| Formula | Space group | System | Functional | Remark | Result |
|---|---|---|---|---|---|
| ordered Na2Se0.5S0.5 | No. 123 | - | PBEsol+D3(BJ) | doubtful: it includes the strain energy of another functional's geometry | energy relative to the composition-weighted average of Na2S and Na2Se in their Fm-3m forms 3.908 meV per atom |
| Zr3TaSi4 | No. 6 | - | MACE-MPA-0 (machine-learned potential) | without LO-TO splitting | highest Γ-point phonon frequency 379 cm⁻¹ |
| ordered MgSe0.5Te0.5 | No. 160 | - | GGA-PBEsol | - | cell volume per atom 29.6 Å³/atom |
| ceria (CeO2) | Fm-3m | -1.6% biaxial strain in the (001) plane | r²SCAN | - | strain-induced change in total energy 9.728 meV per atom; direction-averaged in-plane stress σ_ip (positive for tension) -6.809 GPa |
| Au2AgCu | No. 65 | - | PET-OMAD-S (machine-learned potential) | - | lowest zone-center optical phonon frequency (negative if imaginary) 44.41 cm⁻¹ |
| Ni2Ag2SnSb | No. 99 | - | r²SCAN+rVV10 | doubtful | electronic density of states near the Fermi level (within about 0.2 eV) 0.416 states/eV per atom |
| Pt3Cu | No. 139 | - | r²SCAN | - | D_calc 18.64 g/cm³; avg. NN distance r_NN 2.734 angstrom; lattice parameter along the a axis 3.868 angstrom; c 7.729 angstrom; shortest Pt–X distance (X any atom) 2.734 angstrom |
| V6WSn | No. 200 | same cell size and shape as V6WGe | r²SCAN+SOC | - | electronic density of states near the Fermi level (within about 0.2 eV) 0.743 states/eV per atom |